First-principles data

Within r²SCAN, an O atom (bonded to 3 In; to 3 In and 1 Zn without the defect; 3.51 Å from the defect) at interstitial H (charge +1; as a hydroxyl; nearest metals In at 2.6 Å, In at 2.7 Å, In at 2.8 Å, In at 2.9 Å and Ga at 3.1 Å) in amorphous mixed oxide of indium, gallium and zinc in the atomic proportions 4:2:3 (remark: such values missed their lab check; a learned potential made the glass; the sign means little, as η is near 1) is found to have a ¹⁷O quadrupolar coupling constant C_Q of -2.99 MHz and an EFG asymmetry parameter η of 0.95. Within HSE06 on r2SCAN geometries, an O atom (bonded to 1 In, 2 Ga and 1 Zn; 2.82 Å from the defect) at an O vacancy (charge +2; the missing O was bonded to 2 In and 1 Zn; nearest metals In at 2.3 Å, Zn at 2.6 Å, Zn at 2.8 Å, In at 2.9 Å and Zn at 3.2 Å) in amorphous In-Ga-Zn oxide (In:Ga:Zn = 2:1:2) (remark: such values missed their lab check; a learned potential made the glass) is found to have a ¹⁷O quadrupolar coupling constant C_Q of 2.16 MHz. Within r²SCAN, an O atom (bonded to 3 In; to 4 In without the defect; 3.19 Å from the defect) at interstitial H (charge -1; as H on metal; nearest metals In at 1.8 Å, In at 1.9 Å, Zn at 3.0 Å, In at 3.2 Å and Ga at 3.2 Å) in amorphous mixed oxide of indium, gallium and zinc in the atomic proportions 3:2:1 (remark: such values missed their lab check; a learned potential made the glass; usually not the lowest form at this charge; includes a lasting rearrangement of the glass) is found to have a ¹⁷O quadrupolar coupling constant C_Q of 4.02 MHz and an EFG asymmetry parameter η of 0.30. An O atom (neighbours In at 2.10 Å (which has 5 O), In at 2.14 Å (5 O), In at 2.19 Å (5 O), In at 2.21 Å (6 O); 3.18 Å from the defect) at an O vacancy holding one H (charge +1; as H on metal; the missing O was bonded to 2 In and 2 Zn; nearest metals Zn at 1.8 Å, Zn at 2.0 Å, In at 2.1 Å, In at 3.0 Å and In at 3.7 Å) in amorphous InZnO_x (In/Zn = 2/1) was studied in HSE06 on r2SCAN geometries (remark: such values missed their lab check; a learned potential made the glass; includes a lasting rearrangement of the glass), where its ¹⁷O quadrupolar coupling constant C_Q equals 3.23 MHz and its EFG asymmetry parameter η equals 0.51. Within HSE06 on r2SCAN geometries, an O atom (bonded to 3 Ga; 2.62 Å from the defect) at an O vacancy (charge +2; the missing O was bonded to 2 Ga and 1 Zn; nearest metals Ga at 2.3 Å, Zn at 2.3 Å, Ga at 2.4 Å, Ga at 3.1 Å and Ga at 3.4 Å) in amorphous GaZnO_x (Ga/Zn = 2/1) (remark: such values missed their lab check; a learned potential made the glass) is found to have a ¹⁷O quadrupolar coupling constant C_Q of 6.72 MHz. An O atom (bonded to 1 In and 2 Ga; 2.65 Å from the defect) at interstitial H (charge -1; as H on metal; nearest metals Ga at 1.5 Å, Ga at 2.4 Å, Ga at 2.8 Å, Ga at 3.1 Å and Ga at 3.3 Å) in amorphous mixed oxide of indium, gallium and zinc in the atomic proportions 2:3:1 was studied in HSE06 on r2SCAN geometries (remark: such values missed their lab check; a learned potential made the glass; usually not the lowest form at this charge; includes a lasting rearrangement of the glass), where its ¹⁷O quadrupolar coupling constant C_Q equals 4.90 MHz. An O atom (bonded to 3 Ga; 2.78 Å from the defect) at an O vacancy (charge +2; the missing O was bonded to 3 Ga; nearest metals Ga at 1.8 Å, Ga at 2.3 Å, Ga at 2.4 Å, Ga at 2.5 Å and In at 3.5 Å) in amorphous InGaO_x (In/Ga = 1/5) was studied in LAK on r2SCAN geometries (remark: such values missed their lab check; a learned potential made the glass), where its ¹⁷O quadrupolar coupling constant C_Q equals 4.04 MHz. Within r²SCAN, an O atom (bonded to 1 In and 2 Ga; 3.92 Å from the defect) at an O vacancy (charge +2; the missing O was bonded to 3 Ga; nearest metals Ga at 1.9 Å, Ga at 2.1 Å, Ga at 2.4 Å, Ga at 3.1 Å and In at 3.3 Å) in amorphous InGaO_x (In/Ga = 1/2) (remark: such values missed their lab check; a learned potential made the glass) is found to have a ¹⁷O quadrupolar coupling constant C_Q of 5.99 MHz and an EFG asymmetry parameter η of 0.20. Within r²SCAN, an O atom (bonded to 2 In and 1 Zn; 3.13 Å from the defect) at an O vacancy with one H 2.6 Å away (charge -1; as H on metal; the missing O was bonded to 3 In and 1 Zn; the metals nearest to the vacant site are Ga at 1.7 Å, In at 1.7 Å, In at 2.5 Å, In at 2.9 Å and Zn at 3.2 Å) in amorphous In-Ga-Zn oxide (In:Ga:Zn = 4:1:1) (remark: such values missed their lab check; a learned potential made the glass; metals trap two of the electrons, and in HSE06 such forms are almost never as stable as charge +1) is found to have a ¹⁷O quadrupolar coupling constant C_Q of 5.09 MHz and an EFG asymmetry parameter η of 0.31. Within HSE06 on r2SCAN geometries, an O atom (bonded to 4 Zn; 3.96 Å from the defect) at interstitial H (charge +1; as a hydroxyl; nearest metals Ga at 2.4 Å, Zn at 2.5 Å, Zn at 2.6 Å, Zn at 2.8 Å and Ga at 2.9 Å) in amorphous GaZnO_x (Ga/Zn = 1/2) (remark: such values missed their lab check; a learned potential made the glass; includes a lasting rearrangement of the glass; the sign means little, as η is near 1) is found to have a ¹⁷O quadrupolar coupling constant C_Q of -1.44 MHz. Within r²SCAN, an O atom (bonded to 4 Zn; 3.03 Å from the defect) at an O vacancy holding one H (charge -1; as H on metal; the missing O was bonded to 4 Zn; nearest metals Zn at 1.9 Å, Zn at 2.0 Å, Zn at 2.1 Å, Zn at 2.2 Å and Zn at 3.4 Å) in amorphous GaZnO_x (Ga/Zn = 1/5) (remark: such values missed their lab check; a learned potential made the glass; it may ionize in a larger cell; metals trap two of the electrons, and in HSE06 such forms are almost never as stable as charge +1) is found to have a ¹⁷O quadrupolar coupling constant C_Q of 1.15 MHz and an EFG asymmetry parameter η of 0.09. An O atom (bonded to 3 In and 1 Zn; 3.02 Å from the defect) at interstitial H (charge -1; as a hydroxyl; nearest metals Zn at 2.5 Å, Zn at 2.5 Å, In at 2.6 Å, In at 2.9 Å and In at 3.1 Å) in amorphous InZnO_x (In/Zn = 1/1) was studied in LAK on r2SCAN geometries (remark: such values missed their lab check; a learned potential made the glass; it may ionize in a larger cell; metals trap two of the electrons, and in HSE06 such forms are almost never as stable as charge +1; includes a lasting rearrangement of the glass), where its ¹⁷O quadrupolar coupling constant C_Q equals -1.87 MHz.